Computed values

[scalar-relativistic MP2] an isolated pair of neutral Se and Hg atoms, lowest electronic state found, classical scattering by the repulsive part of the potential, by centre-of-mass energy (remark: not checked against measurements): transport cross-section σtr at E = 100 eV = 4.94 Å², transport cross-section σtr at E = 300 eV = 3.25 Å², transport cross-section σtr at E = 1000 eV = 1.87 Å², transport cross-section σtr at E = 3000 eV = 1.02 Å²
[scalar-relativistic Hartree-Fock] O–La pair (neutral atoms, isolated), lowest electronic state found, classical scattering, repulsive part of the potential, vs. center-of-mass energy (remark: not checked against measurements): transport cross-section σtr at E = 100 eV = 3.06 Å², transport cross-section σtr at E = 300 eV = 1.93 Å², transport cross-section σtr at E = 1000 eV = 0.941 Å²
[scalar-relativistic MP2] S–Bi pair (neutral atoms, isolated), lowest electronic state found, classical scattering, repulsive part of the potential, vs. center-of-mass energy (remark: not checked against measurements; less sure, as one determinant describes the pair poorly): transport cross-section σtr at E = 3000 eV = 0.762 Å²
[scalar-relativistic r²SCAN] He–B pair (neutral atoms, isolated), lowest electronic state found, classical scattering, repulsive part of the potential, vs. center-of-mass energy (remark: not checked against measurements): transport cross-section σtr at E = 100 eV = 0.567 Å², transport cross-section σtr at E = 300 eV = 0.221 Å², transport cross-section σtr at E = 1000 eV = 0.0548 Å²
[scalar-relativistic PBE0] O–Cu pair (neutral atoms, isolated), lowest electronic state found, classical scattering, repulsive part of the potential, vs. center-of-mass energy (remark: not checked against measurements): transport cross-section σtr at E = 100 eV = 2.13 Å², transport cross-section σtr at E = 300 eV = 1.22 Å², transport cross-section σtr at E = 1000 eV = 0.604 Å², transport cross-section σtr at E = 3000 eV = 0.271 Å²
[scalar-relativistic LDA] an isolated pair of neutral Ar and Zr atoms, lowest electronic state found, classical scattering by the repulsive part of the potential, by centre-of-mass energy (remark: not checked against measurements): transport cross-section σtr at E = 100 eV = 4.19 Å², transport cross-section σtr at E = 300 eV = 2.48 Å², transport cross-section σtr at E = 1000 eV = 1.23 Å², transport cross-section σtr at E = 3000 eV = 0.589 Å²
[scalar-relativistic ωB97M-V] Ga–Hg pair (neutral atoms, isolated), lowest electronic state found, classical scattering, repulsive part of the potential, vs. center-of-mass energy (remark: not checked against measurements): transport cross-section σtr at E = 100 eV = 4.83 Å², transport cross-section σtr at E = 300 eV = 3.13 Å², transport cross-section σtr at E = 1000 eV = 1.75 Å², transport cross-section σtr at E = 3000 eV = 0.972 Å²
[scalar-relativistic PBE0] an isolated pair of neutral N and Sc atoms, lowest electronic state found, classical scattering by the repulsive part of the potential, by centre-of-mass energy (remark: not checked against measurements; the basis may hold a barely bound electron too tightly): transport cross-section σtr at E = 300 eV = 1.16 Å², transport cross-section σtr at E = 1000 eV = 0.520 Å², transport cross-section σtr at E = 3000 eV = 0.207 Å²
[scalar-relativistic CCSD(T)] C–Se pair (neutral atoms, isolated), lowest electronic state found, classical scattering, repulsive part of the potential, vs. center-of-mass energy (remark: not checked against measurements): transport cross-section σtr at E = 100 eV = 2.36 Å², transport cross-section σtr at E = 300 eV = 1.31 Å², transport cross-section σtr at E = 1000 eV = 0.594 Å², transport cross-section σtr at E = 3000 eV = 0.250 Å²
[scalar-relativistic CCSD(T)] B–S pair (neutral atoms, isolated), lowest electronic state found, classical scattering, repulsive part of the potential, vs. center-of-mass energy (remark: not checked against measurements): transport cross-section σtr at E = 100 eV = 1.88 Å², transport cross-section σtr at E = 300 eV = 0.908 Å², transport cross-section σtr at E = 1000 eV = 0.364 Å², transport cross-section σtr at E = 3000 eV = 0.130 Å²
[scalar-relativistic MP2] Be–Pd pair (neutral atoms, isolated), lowest electronic state found, classical scattering, repulsive part of the potential, vs. center-of-mass energy (remark: not checked against measurements): transport cross-section σtr at E = 100 eV = 2.19 Å², transport cross-section σtr at E = 300 eV = 1.22 Å², transport cross-section σtr at E = 1000 eV = 0.544 Å², transport cross-section σtr at E = 3000 eV = 0.230 Å²
[scalar-relativistic MP2] Ne–Ir pair (neutral atoms, isolated), lowest electronic state found, classical scattering, repulsive part of the potential, vs. center-of-mass energy (remark: not checked against measurements; less sure, as one determinant describes the pair poorly): transport cross-section σtr at E = 100 eV = 3.37 Å², transport cross-section σtr at E = 300 eV = 2.04 Å², transport cross-section σtr at E = 1000 eV = 1.06 Å², transport cross-section σtr at E = 3000 eV = 0.532 Å²
[scalar-relativistic r²SCAN] Cl–Sb pair (neutral atoms, isolated), lowest electronic state found, classical scattering, repulsive part of the potential, vs. center-of-mass energy (remark: not checked against measurements): transport cross-section σtr at E = 100 eV = 4.48 Å², transport cross-section σtr at E = 300 eV = 2.65 Å², transport cross-section σtr at E = 1000 eV = 1.37 Å², transport cross-section σtr at E = 3000 eV = 0.660 Å²
[scalar-relativistic CCSD(T)] K–Xe pair (neutral atoms, isolated), lowest electronic state found, classical scattering, repulsive part of the potential, vs. center-of-mass energy (remark: not checked against measurements): transport cross-section σtr at E = 100 eV = 5.40 Å², transport cross-section σtr at E = 300 eV = 3.06 Å², transport cross-section σtr at E = 1000 eV = 1.48 Å², transport cross-section σtr at E = 3000 eV = 0.720 Å²
[scalar-relativistic MP2] Ar–La pair (neutral atoms, isolated), lowest electronic state found, classical scattering, repulsive part of the potential, vs. center-of-mass energy (remark: not checked against measurements; less sure, as one determinant describes the pair poorly): transport cross-section σtr at E = 100 eV = 5.00 Å², transport cross-section σtr at E = 300 eV = 2.93 Å², transport cross-section σtr at E = 1000 eV = 1.44 Å², transport cross-section σtr at E = 3000 eV = 0.705 Å²
[scalar-relativistic LDA] an isolated pair of neutral B and Cr atoms, lowest electronic state found, classical scattering by the repulsive part of the potential, by centre-of-mass energy (remark: not checked against measurements): transport cross-section σtr at E = 100 eV = 1.75 Å², transport cross-section σtr at E = 300 eV = 0.992 Å², transport cross-section σtr at E = 1000 eV = 0.424 Å², transport cross-section σtr at E = 3000 eV = 0.168 Å²
[scalar-relativistic ωB97M-V] Zn–Kr pair (neutral atoms, isolated), lowest electronic state found, classical scattering, repulsive part of the potential, vs. center-of-mass energy (remark: not checked against measurements): transport cross-section σtr at E = 100 eV = 3.98 Å², transport cross-section σtr at E = 300 eV = 2.44 Å², transport cross-section σtr at E = 1000 eV = 1.37 Å², transport cross-section σtr at E = 3000 eV = 0.708 Å²
[scalar-relativistic r²SCAN] Ni–La pair (neutral atoms, isolated), lowest electronic state found, classical scattering, repulsive part of the potential, vs. center-of-mass energy (remark: not checked against measurements): transport cross-section σtr at E = 100 eV = 4.04 Å², transport cross-section σtr at E = 300 eV = 2.68 Å², transport cross-section σtr at E = 1000 eV = 1.55 Å², transport cross-section σtr at E = 3000 eV = 0.830 Å²
[scalar-relativistic Hartree-Fock] H–Rb pair (neutral atoms, isolated), lowest electronic state found, classical scattering, repulsive part of the potential, vs. center-of-mass energy (remark: not checked against measurements): transport cross-section σtr at E = 100 eV = 1.10 Å², transport cross-section σtr at E = 300 eV = 0.460 Å², transport cross-section σtr at E = 1000 eV = 0.151 Å², transport cross-section σtr at E = 3000 eV = 0.0479 Å²
[scalar-relativistic LDA] I–Lu pair (neutral atoms, isolated), lowest electronic state found, classical scattering, repulsive part of the potential, vs. center-of-mass energy (remark: not checked against measurements): transport cross-section σtr at E = 100 eV = 5.74 Å², transport cross-section σtr at E = 300 eV = 3.64 Å², transport cross-section σtr at E = 1000 eV = 2.06 Å², transport cross-section σtr at E = 3000 eV = 1.16 Å²
[scalar-relativistic CCSD(T)] In–Hg pair (neutral atoms, isolated), lowest electronic state found, classical scattering, repulsive part of the potential, vs. center-of-mass energy (remark: not checked against measurements): transport cross-section σtr at E = 100 eV = 5.88 Å², transport cross-section σtr at E = 300 eV = 3.86 Å²
[scalar-relativistic ωB97M-V] an isolated pair of neutral Mg and Mo atoms, lowest electronic state found, classical scattering by the repulsive part of the potential, by centre-of-mass energy (remark: not checked against measurements): transport cross-section σtr at E = 100 eV = 3.67 Å², transport cross-section σtr at E = 300 eV = 2.08 Å², transport cross-section σtr at E = 1000 eV = 1.00 Å², transport cross-section σtr at E = 3000 eV = 0.474 Å²
[scalar-relativistic Hartree-Fock] Cl–Ti pair (neutral atoms, isolated), lowest electronic state found, classical scattering, repulsive part of the potential, vs. center-of-mass energy (remark: not checked against measurements): transport cross-section σtr at E = 100 eV = 3.40 Å², transport cross-section σtr at E = 300 eV = 1.96 Å², transport cross-section σtr at E = 1000 eV = 0.921 Å², transport cross-section σtr at E = 3000 eV = 0.407 Å²
[scalar-relativistic Hartree-Fock] Be–N pair (neutral atoms, isolated), lowest electronic state found, classical scattering, repulsive part of the potential, vs. center-of-mass energy (remark: not checked against measurements): transport cross-section σtr at E = 100 eV = 1.01 Å², transport cross-section σtr at E = 300 eV = 0.422 Å², transport cross-section σtr at E = 1000 eV = 0.146 Å², transport cross-section σtr at E = 3000 eV = 0.0432 Å²